Computed values

transition-state theory on rev-vdW-DF2//r²SCAN+rVV10 predicts that the reaction Hf(OtBu)4 → C16H35HfO4* + H* (by C-H scission; Hf(OtBu)4 = tetrakis(tert-butoxo)hafnium) at a full inhibitor layer of butanethiol (bound by BuSH → C4H9* + S* + ½ H2; 2.7 per nm²) on clean W(110) (1.48 nm² periodic slab, gas held at 10 Pa) (remark: not checked against measurements; an unconfirmed saddle; the inhibitors move aside, over an unknown barrier; with estimated vibrations) has a Arrhenius activation energy of the reaction from the adsorbed state (250 °C) of 1.46 eV, a log10 of the rate constant of the reaction from the adsorbed state in s⁻¹ (250 °C) of -4.3, a log10 of the reverse rate constant in s⁻¹ (250 °C) of 6.0 and a log10 of the reaction probability per collision (250 °C) of -18.5.